First-principles data

Task: estimate the rev-vdW-DF2 result for the reaction Ti(N(CH3)2)3(Cp)* → Ti(N(CH3)2)2(Cp)* + N(CH3)2* on Si/Ti-terminated C54-TiSi2(131) (axes a < b < c).
Answer: stretched Ti-N bond length in the TS geometry (bond breaking) 3.35 Å, modulus of the imaginary harmonic frequency of the transition structure on a rigid slab 55 cm-1, net atomic Bader charges summed over the adsorbate in the transition state -0.44 e and ZPE(TS) − ZPE(reactant state) -0.09 eV